DFT results

MgPb3S3Se (space group R3m), +3% biaxial strain in the (0001) plane; PBEsol; optical transition energy (median) 3.069 eV; energy relative to the unstrained structure 11.14 meV atom⁻¹; average in-plane stress (tensile positive) 2.421 GPa
InTaP2O8 (space group C2/m); r²SCAN; optical transition energy (median) 7.454 eV
lead sulfide (PbS) (space group Cmcm), at 2 GPa; r²SCAN+rVV10; optical transition energy (median) 3.521 eV
Ba2SrIn3Si3H3 (space group R3); r²SCAN; optical transition energy (median) 2.909 eV
CdHg2S3 (space group Cc); GAM; optical transition energy (median) 3.322 eV
In4AlP4Sb (space group Imm2), +1.5% biaxial strain in the (001) plane; PBEsol; optical transition energy (median) 3.693 eV; energy relative to the unstrained structure 3.019 meV atom⁻¹; average in-plane stress (tensile positive) 1.235 GPa
scandium(III) sulfide (Sc2S3) (space group Fddd); mBEEF; optical transition energy (median) 5.093 eV
MgZnC (space group F-43m); HSE06; optical transition energy (median) 5.655 eV
Tl2ZnF4 (space group I4/mmm), +1% biaxial strain in the (001) plane; PBEsol; optical transition energy (median) 7.080 eV; energy relative to the unstrained structure 0.472 meV atom⁻¹; average in-plane stress (tensile positive) 0.745 GPa
Y2ScGaO6 (space group R-3); r²SCAN; optical transition energy (median) 8.985 eV
ε-Bi2O3 (space group Pccn); r²SCAN; optical transition energy (median) 6.360 eV
Li2YLuS4 (space group I-4m2); r²SCAN; optical transition energy (median) 6.463 eV
AlBiO3 (space group C2/m), +1% biaxial strain in the (001) plane; HSE06+BSE; optical transition energy (median) 6.395 eV
POCl3 (space group Pmn2_1); G0W0+BSE; optical transition energy (median) 13.33 eV
molybdenum diselenide (MoSe2) (space group P-6m2), at 1 GPa; mTASK; optical transition energy (median) 4.427 eV
CuHg2AlTe4 (space group Pmn2_1), -3% uniaxial strain along [100]; PBEsol; optical transition energy (median) 3.171 eV; energy relative to the unstrained structure 4.580 meV atom⁻¹; σ_uniaxial (tensile > 0) -1.592 GPa